DFT results

CuCrTeO₆ (#4), temperature: 300
functional: Boltzmann equation in PET-OMat, on a structure that the potential relaxed and DFT didn't
remark: without scattering by electrons or spins; metallic, and in good metals electrons carry most of the heat; the lattice part leaves out scattering by electrons, so may be too high
lattice thermal conductivity along the b axis at room temperature from the Boltzmann transport equation with a machine-learning potential: 6.39 W/(m K)
κ_ph ∥ c (300 K, BTE, ML potential): 6.43 W/(m K)

Cu2CoSiO5 (C2/m), temperature: 300, grain: 50
functional: Boltzmann equation in PET-OMat, on a structure that the potential relaxed and DFT didn't
remark: without scattering by spins
lattice thermal conductivity along the b axis at room temperature from the Boltzmann transport equation with a machine-learning potential: 2.23 W/(m K)
κ_ph ∥ c (300 K, BTE, ML potential): 3.75 W/(m K)
direction-averaged κ_L for 50 nm grains at room temperature from the phonon BTE with an MLIP: 1.78 W/(m K)

CrVMoO₇ (#2), temperature: 300, grain: 50
functional: Boltzmann equation in PET-OMat, on a structure that the potential relaxed and DFT didn't
remark: without scattering by spins
lattice thermal conductivity along the b axis at room temperature from the Boltzmann transport equation with a machine-learning potential: 2.11 W/(m K)
κ_ph ∥ c (300 K, BTE, ML potential): 2.83 W/(m K)
direction-averaged κ_L for 50 nm grains at room temperature from the phonon BTE with an MLIP: 2.18 W/(m K)

tetragonal spinel Mn₃O₄, temperature: 300
functional: Boltzmann equation in PET-OMat, on a structure that the potential relaxed and DFT didn't
remark: without scattering by spins
lattice thermal conductivity along the b axis at room temperature from the Boltzmann transport equation with a machine-learning potential: 14.29 W/(m K)
κ_ph ∥ c (300 K, BTE, ML potential): 7.56 W/(m K)
lab value: thermal conductivity = 7.23 W/(m K) (ceramic, 310.9 K, bulk density 4.21 g/cm3, not fully dense)

Ag₂CuCoO₄ (#10), temperature: 300
functional: Boltzmann equation in PET-OMat, on a structure that the potential relaxed and DFT didn't
remark: without scattering by spins
lattice thermal conductivity along the b axis at room temperature from the Boltzmann transport equation with a machine-learning potential: 25.29 W/(m K)
κ_ph ∥ c (300 K, BTE, ML potential): 22.92 W/(m K)